Compound & Space group & System & Functional & Remark & Result \\
\hline
InGaZnO4 & P2/m & Al on Zn's site next to a vacancy of Zn, Ga and Zn ordered in rows, charge 0, spin 1/2, about C1 symmetry, nucleus: O with 3 In at 2.10 Å, 3.1 Å from the atom with the most spin & DD-PBE0 on HSE06 geometries & this charge is never the stable one & ¹⁷O A$_{iso}$ -7.82 MHz; oxygen-17 anisotropic hyperfine constant b, defined by A∥ = a + 2b -5.39 MHz; ¹⁷O nuclear quadrupole coupling e²Qq/h 3.36 MHz; atomic spin population (Voronoi partitioning) 0.030 electrons \\
a-GaZnO (Ga:Zn = 1:2) & - & Zn atom (bonded to 4 O at 1.89 to 2.09 Å), pristine, quenched model 2 & DFT (r2SCAN) & such values missed their lab check; a learned potential made the glass & zinc-67 quadrupolar coupling C_Q -25.7 MHz; η$_Q$ 0.89 \\
corundum (aluminium oxide) & - & S substituting for O, spin-polarized, total moment 1 μB at charge state +1 and 0 μB at charge state 0 & HISS & one charge is never the lowest (negative U); such values missed their lab check & E$_{em}$^vert (e⁻ capture, initial q = +1) 5.82 eV; vertical photoionization energy for electron emission from charge state 0 8.42 eV; photon energy of vertical emission on hole capture at charge 0, if radiative 1.03 eV; vertical optical transition energy for hole ionization at q = +1 3.63 eV \\
C diffusion along the coincidence interface of Rh(111) with Si-terminated 3C-SiC(111) & - & periodic interface cell with 4:3 surface cells, 30° between the lattices, SiC strain 0.7% × 0.7% & DFT (PBEsol) & the same calculation in r2SCAN missed its lab check; an idealized interface & segregation energy relative to the most stable site in bulk Rh (negative = favourable) -0.36 eV \\
the gas-phase dissociative ionization e⁻ + BaCl2 → BaCl⁺ + Cl + 2 e⁻ & - & - & B2GP-PLYP-D3(BJ)//ωB97X-D3(BJ) & not checked against measurements & thermochemical reaction threshold ΔE(0 K) 9.86 eV \\
the aqueous cleavage of the Si-O bond of Si(OH)3-OSi(OH)3 (a cluster model of SiO2) by F⁻ & - & 1 further explicit water, etchant at 1 mol/L, associative path & r²SCAN-D4/SMD//B3LYP-D4 & this method missed its lab check; with so few waters the separated reactants lie too high, so the etchant seems too reactive & G(reactant complex) − G(separated reactants) at 25 °C -48.3 kJ mol⁻¹; ΔG‡(TS1) vs. separated reactants (Si–F formation, 25 °C) -15.9 kJ mol⁻¹; ΔG of the adduct intermediate with respect to the separate reactants at 25 °C -31.2 kJ mol⁻¹; Gibbs energy at 25 °C of the second transition state, where the silicon–oxygen bond breaks, referenced to infinitely separated reactants 2.2 kJ mol⁻¹; Gibbs free energy change from the separated reactants to the product complex at 25 °C -23.5 kJ mol⁻¹ \\
formation of Ir* and H* from IrH* on the Si-terminated IrSi(011) slab (bulk lattice parameters b < a < c) & - & - & r²SCAN+rVV10//rev-vdW-DF2 & the same calculation in rev-vdW-DF2 missed its lab check & transition-state energy relative to the adsorbed reactant 0.87 eV \\
symmetric Σ57 (558) tilt boundary about [1$\bar{1}$0] in bcc-W & - & - & RPBE & not checked against measurements & interfacial work of separation 4.75 J/m2 \\
MoCl$_3$ adsorbate on Mo$_5$Si$_3$(110), Si-terminated & - & - & r²SCAN+rVV10//rev-vdW-DF2 & the same calculation in rev-vdW-DF2 missed its lab check on binding energies & G$_{ads}$ (harmonic), 10 Pa, 200 °C -3.30 eV; G$_{ads}$ (harmonic), 10 Pa, 300 °C -3.00 eV; G$_{ads}$ (harmonic), 10 Pa, 400 °C -2.71 eV \\
monoclinic hafnium dioxide & #14 & H interstitial defect, charge +1, C1 symmetry, local vibrational mode: the highest of 2, mainly a stretch of O-H & PBEsol at r²SCAN's lattice & - & mode frequency (harmonic) 3244 1/cm \\
clean Mo(110) & - & C atom (bonded to O and 2 C, and to Mo of the surface; C-O 1.41 Å, C-C 1.47 to 1.51 Å, C-surface Mo 2.22 Å) of intact adsorbed hexafluoroacetylacetone (enol), 0.89 nm⁻² coverage & PBEsol ΔSCF on r²SCAN+rVV10 geometries & not checked against measurements & core-level C 1s binding-energy shift (relative to C bonded to O and 2 C in gaseous Hhfac, 1.23, 1.43 and 1.54 Å from its heavy neighbours, after adding the adsorbate-free surface's work function) -4.04 eV \\
monoclinic gallia & - & F interstitial defect, defects of charge -1 at 1×10²⁰ cm⁻³, no scattering by free electrons or holes, mean over crystal directions & PBEsol (partly with r²SCAN force constants) + T-matrix and Boltzmann transport & the same calculation in r2SCAN missed its lab check on dopants that give free carriers; the defect's scattering is probably a little low & k$_L$ (T = 300 K, boundary scattering length 20 nm) 5.09 W m⁻¹ K⁻¹; k$_L$ (T = 300 K, boundary scattering length 100 nm) 8.04 W m⁻¹ K⁻¹; k$_L$ (T = 300 K, boundary scattering length 1000 nm) 12.1 W m⁻¹ K⁻¹ \\